First-principles data

rev-vdW-DF2 predicts that the HCl* dissociation step to Cl* + H* on NiSi(111), Ni/Si termination, 6.9 Cl per nm² precoverage (1.16 nm² of surface per periodic cell) has a Cl-H bond length in the transition state (breaking bond) of 1.64 Å, a magnitude of the imaginary vibrational wavenumber at the saddle point, slab kept rigid of 879 cm^-1, a q<sub>Bader</sub>(ads) at the TS of -0.23 e and a zero-point vibrational energy correction to the forward reaction barrier of -0.11 eV.